Calculated properties

Within hybrid DFT (HSE06), LaAlTa2O8 (space group C2) (+2% biaxial strain in the (100) plane, other dimensions held) is found to have a calculated bandgap of 4.92 eV. Within HSE06@PBE, YBiAl2O6 (space group P-3m1) is found to have a calculated bandgap of 3.02 eV. tetragonal Ni4CuIn5 (space group P4/m) was studied in vdW-DF, where its calculated bandgap equals 0.00 eV. SnGeSi2O8 (space group P1) (+2.4% biaxial strain in the (001) plane) was studied in DFT (r2SCAN), where its calculated bandgap equals 3.81 eV.